Computed values

crystal, symmetry, system, theory, remark, result
the gas-phase dissociation Sb(SiH3)2 → Sb(SiH3) + SiH3, -, -, r²SCAN-D4//ωB97X-D3(BJ), not checked against measurements, dissociation energy at 0 K 2.25 eV
gaseous Ti(iPr)Cl3⁺, -, "doublet, cation of: trichloro(isopropyl)titanium", ωB97X-D3(BJ), -, Ti partial atomic charge (Hirshfeld) 0.50 e; Hirshfeld partial charge of the i-Pr group 0.55 e; Hirshfeld atomic charge of each Cl -0.01 e; Hirshfeld spin density on Ti 0.30; Hirshfeld spin population on the isopropyl ligand 0.71; integrated spin density on each Cl atom (Hirshfeld partitioning) -0.01
reaction cyclo[CH2CHCHCHCHCH]* → C6H6* + H* on Al-terminated Al3Ti(110), -, -, harmonic transition-state theory on r²SCAN+rVV10//rev-vdW-DF2, the same calculation in rev-vdW-DF2 missed its lab check on barriers, "log₁₀ of the forward rate constant k_f (s⁻¹) at 200 °C 6.8; log₁₀ of the forward rate constant k_f (s⁻¹) at 300 °C 8.0; log₁₀ of the forward rate constant k_f (s⁻¹) at 400 °C 8.9; log10 k_b (s⁻¹ per site, unit coverages) at 300 °C 3.3"
O in place of one Si atom in the top plane of the Co/Si-terminated CoSi2(110) surface, -, O relaxes off the site, rev-vdW-DF2, "this method missed its lab check on pure metals; metastable, as the impurity lies lower away from the site", "O-for-Si substitutional energy with μ(O) = E(H2O, gas) − E(H2, gas) and μ(Si) = E(solid Si) per atom 1.27 eV; energy of the impurity at this site relative to the same kind of site 3.8 Å deep (negative means more stable here) -1.49 eV"
"hydrogen interstitial defect in a-In-Zn-O, In/Zn = 2/1", -, "168-atom sample no. 6, Fermi level at the conduction band minimum, against ½H2", HISS, "a learned potential made the glass; the activation energy is too high, to judge by measurements", "formation plus migration energy for long-range diffusion, from the lowest-energy site, charge state +1 0.15 eV"
gas-phase reaction CH3F → CH2F + H, -, -, rev-vdW-DF2//PBE0-D3(BJ), not checked against measurements, molar reaction enthalpy at 298 K 416.3 kJ mol⁻¹
reaction Ti(N(CH3)2)3* → Ti(N(CH3)2)2* + N(CH3)2* on Si-terminated TiSi(210) (axes b < c < a), -, -, rev-vdW-DF2, this method missed its lab check, transition-state energy relative to the adsorbed reactant 0.94 eV
"F-covered monoclinic HfO2(-111), 18.3 F atoms/nm²", -, "reaction Hf(OCH3)2* + F* + Si(CH3)3(OCH3)(g) → Hf(OCH3)3* + SiF(CH3)3(g) at a top Hf atom (originally bonded to already come out onto the surface, 6.3 Å from its site, and has 6 F), in a rebuilt form of the surface, 1.31 nm² cell", ωB97M-V//r²SCAN+rVV10, "not checked against measurements; includes a rearrangement of the surface; the surface has many rebuilt forms, and lower ones may exist; the surface is metastable, as it has a lower form", ΔE of ligand uptake -0.35 eV
Ru, P63/mmc, "free-standing 1.71 nm thick (0001) film, 8 atomic layers, with 7.9 F atoms/nm² adsorbed in an ordered layer on the top face, 300 K, current along [1-100]", RPBE on rescaled r²SCAN geometries, not checked against measurements, ballistic Landauer conductance per unit width at μ − E_F = -0.2 eV 29.7 G₀/nm; ballistic Landauer conductance per unit width at μ − E_F = -0.1 eV 30.3 G₀/nm; ballistic Landauer conductance per unit width at μ − E_F = +0.1 eV 30.3 G₀/nm; ballistic Landauer conductance per unit width at μ − E_F = +0.2 eV 31.7 G₀/nm
amorphous InGaZnO4 of low density (5.24 g/cm³), -, "In atom (bonded to 6 O; to 5 O without the defect; 2.45 Å from the defect) at interstitial H (charge +1; as a hydroxyl; nearest metals In at 2.4 Å, In at 2.6 Å, Ga at 2.9 Å, Ga at 3.0 Å and Zn at 3.2 Å)", r2SCAN, "not checked against measurements; a learned potential made the glass; without the cell's charged background, about 0.2 eV higher per unit of positive charge; with the core hole its sign may differ", initial-state contribution to the In 1s binding energy shift from the average over In atoms in the defect-free film 0.09 eV; initial-state ΔBE(In 1s) vs. the same atom without the defect 0.18 eV
an intermediate of the gas-phase ligand exchange NiCl2 + Al(CH3)3 → Ni(CH3)Cl + Al(CH3)2Cl, -, "triplet, with both the old and the new bonds", PW6B95-D3(BJ)//ωB97X-D3(BJ) (ωB97X-V for some structures), not checked against measurements, enthalpy relative to the separated reactants at 298 K -145.9 kJ mol⁻¹
hydroxylated m-HfO2(-111) with terminal and bridging OH coverages of 2.3 and 2.3 nm⁻², -, "C atom (bonded to 3 C and Hf; one of 2 alike) of intact adsorbed Hf(MeCp)2Me(OMe), coverage 0.76 per nm²", r²SCAN ΔSCF on r²SCAN+rVV10 geometries, not checked against measurements, core-level C 1s binding-energy shift (relative to C bonded to 3 C and Hf in gaseous Hf(MeCp)2Me(OMe)) -0.28 eV; initial-state part of the C 1s shift (relative to C bonded to 3 C and Hf in gaseous Hf(MeCp)2Me(OMe)) 0.61 eV; final-state (screening) part of the C 1s shift (relative to C bonded to 3 C and Hf in gaseous Hf(MeCp)2Me(OMe)) -0.89 eV
Si, -, "point defect Cu_Si, in its lowest form at each charge", HSE06, the spin is unsure, "(-1/-2) charge transition level above the VBM at -1.5% hydrostatic volume change 0.979 eV; (-1/-2) charge transition level above the VBM at +1.5% hydrostatic volume change 0.965 eV; (-1/-2) charge transition level above the VBM at +1% strain under uniaxial stress along [110], most favorable defect orientation 0.962 eV"
O/Cu(100) with 15.8 O atoms nm⁻² adsorbed on the originally clean surface, -, 1.01 nm² cell, RPBE//r²SCAN+rVV10, "a rebuilt layer, which a real surface needn't reach; r2SCAN+rVV10 missed its lab check on level shifts; r2SCAN+rVV10's magnetism here may be an artefact", work function 5.40 eV; shift in work function (ΔΦ) caused by the surface modification 1.06 eV
gaseous Co(NMe2), -, name: (dimethylamido)cobalt, B2GP-PLYP-D3(BJ)//ωB97X-D3(BJ), "not checked against measurements; a ground state's spin is unsure; not a one-electron transition, so may not be a spectrum's first strong band", first vertical ionization energy 6.21 eV
tetragonal Ta2Se, "P4/nmm, No. 129", r2SCAN structure, r²SCAN + Boltzmann transport with a constant relaxation time, "this method missed its lab check on Hall coefficients for a constant mean free path; without dispersion, so weakly bound layers or chains may lie too far apart; the mean Hall coefficient's sign depends on the scattering that is assumed; so anisotropic that a polycrystal's value can lie far from the mean", ordinary Hall effect (OHE) coefficient in a weak a-axis magnetic field at 295 K (negative for electrons) 1.57 ×10⁻¹⁰ m³/C; ordinary weak-field Hall coefficient at 295 K with the field along the c axis (negative for electron-like carriers) 4.99 ×10⁻¹⁰ m³/C; orientationally averaged weak-field ordinary Hall coefficient at 295 K 2.71 ×10⁻¹⁰ m³/C